tetragonal FeCuZn6 [P4/mmm] by PBEsol+DMFT (remark: not the ground state) → largest long-lived d-shell local moment in the paramagnetic state 1.629 μB, maximum equal-time d-shell moment 2.080 μB, ratio of the quasiparticle effective mass to the band mass 5.364